Crystal, Symmetry, System, Method, Remark, Result
diffusion of the Ni vacancy along the coincidence interface of NiAl(110) with Ru(0001), -, "commensurate 8:15 supercell, rotated 30°, with Ru strained -0.2%/-2.2%", r2SCAN, this method missed its lab check; an idealized interface, energy change on moving the defect from bulk NiAl to the boundary (negative if energetically favourable) -0.42 eV
pristine Mo(110), -, "reaction [C4H10O3P]* + Mo(cht)(CO)3 → [C4H10O3P]Mo(cht)(CO)2* + CO (Mo(cht)(CO)3 = tricarbonyl(cycloheptatriene)molybdenum) at a full inhibitor layer of butylphosphonic acid (bound by BuPO3H2 → PC4H10O3* + ½ H2; 5.9 per nm²), less one molecule per cell,, surface cell area 1.54 nm², p = 10 Pa", transition-state theory on optB88-vdW//r2SCAN+rVV10, "not checked against measurements; a structure isn't fully relaxed; from a constrained structure, not a true saddle; the final products' energy is unknown; the reference layer relaxed to a lower form; with estimated vibrations", "log10 of the net rate per site in s⁻¹ at 150 °C, for this reaction in the absence of competing ones -52.3; log10 of the net rate per site in s⁻¹ at 250 °C, for this reaction in the absence of competing ones -43.1; log10 of the net rate per site in s⁻¹ at 350 °C, for this reaction in the absence of competing ones -36.9"
Hf5Sn4, P6_3/mcm, cell and coordinates from the r²SCAN meta-GGA, HSE06 + Boltzmann transport with a constant mean free path, not checked against measurements, "Δρ_⊥/ρ_0 (orbital, averaged over three axes, Bλ = 100 T·nm) 4.6 %; Δρ_⊥/ρ_0 (orbital, averaged over three axes, Bλ = 1000 T·nm) 90 %; longitudinal orbital magnetoresistance Δρ/ρ at Bℓ = 100 T nm, averaged over three axes 2.1 %; longitudinal orbital magnetoresistance Δρ/ρ at Bℓ = 1000 T nm, averaged over three axes 26 %"
removal of one fluorine atom from an isolated SiF2 molecule to leave SiF, -, -, CCSD(T)//ωB97X-D3(BJ), not checked against measurements, bond dissociation energy (BDE) at 0 K 6.62 eV
amorphous In_1Ga_3Zn_6O_x, -, -, r2SCAN, a learned potential made the glass; not checked against measurements, mean m_e* 0.246 m_e
β-Si3N4(0001) surface terminated with 6.0 OH nm⁻² and 6.0 NH nm⁻², -, "reaction O-H* + Ru(EtCp)2 → O-Ru(EtCp)* + EtCpH (Ru(EtCp)2 = bis(ethylcyclopentadienyl)ruthenium), A = 1.50 nm² per cell", rev-vdW-DF2//r2SCAN+rVV10, r2SCAN+rVV10 missed its lab check on barriers; the slab has a lower form, energy barrier with respect to the adsorbed state 1.62 eV; transition-state energy relative to the separated reactants 0.85 eV
homogeneous gas reaction GeCl4 + SiCl2 → GeCl3SiCl3 (bond insertion), -, -, PW6B95-D3(BJ)//ωB97X-D3(BJ), the same calculation in ωB97M-V missed its lab check on activation energies, enthalpy of the singlet transition state relative to the separated reactants at 298 K 25.2 kJ/mol
Si (silicon), P6_3/mmc, "Bi_Si at the (0001) I3 (T2) stacking fault, q = +1", HSE06 on r2SCAN geometries (VASP), not checked against measurements, "E_seg at the site nearest the fault plane, negative for binding -0.013 eV"
CuAu-I GaAlAs2, -, "substitutional sodium impurity at the gallium site (Na_{Ga}), ordered phase of the alloy", HSE06, -, "nearest-neighbor Na-As distance (charge state 0) 2.69 Å; off-center distance of the Na dopant, charge state 0 0.32 Å; nearest-neighbor Na-As distance (charge state -1) 2.66 Å; off-center distance of the Na dopant, charge state -1 0.20 Å; nearest-neighbor Na-As distance (charge state -2) 2.63 Å; off-center distance of the Na dopant, charge state -2 0.03 Å"
initially clean Cu(111) with 4.6 F atoms added per nm², -, "recoil ejection of CuF from the surface, kick along the outward normal to the group CuF as a whole with ligands that it shared with its neighbours, which has 9 Cu-Cu and 2 F-Cu bonds to the surface and whose Cu lies 1.45 Å below the highest atom, 0.66 nm² cell at 0 K, one trajectory after a recoil of 5.387 eV", r2SCAN molecular dynamics, "may be off, as the trajectory didn't conserve energy well", net spin moment inside the atomic spheres of the CuF at 15.4 fs 0.00 μ_B; net spin moment inside the atomic spheres of the CuF at 30.9 fs 0.00 μ_B; net spin moment inside the atomic spheres of the CuF at 50.48 fs 0.00 μ_B; net spin moment inside the atomic spheres of the CuF at 70.04 fs 0.00 μ_B; net spin moment inside the atomic spheres of the CuF at 92.92 fs 0.00 μ_B; net spin moment inside the atomic spheres of the CuF at 122.34 fs 0.00 μ_B
O-deficient site (V_O) with added Cl close to the a-SiO2/a-InGaZnO4 interface, -, "in the amorphous InGaZnO4, 1.2 Å away from interface 2", HSE06, one site in one model; not checked against measurements, "E_b(Cl) at constant q = +1 (vs. free Cl atom, E_b > 0 means bound) 3.93 eV; E_b(Cl) at constant q = 0 (vs. free Cl atom, E_b > 0 means bound) 2.45 eV; detachment energy of chlorine as a free atom when the Fermi level lies at the conduction band edge of amorphous InGaZnO4 3.09 eV"
gas-phase electron-impact dissociative ionization e + PO2I → POI⁺ + O + 2e, -, -, CCSD(T)//ωB97X-D3(BJ), not checked against measurements, thermochemical threshold at 0 K 14.63 eV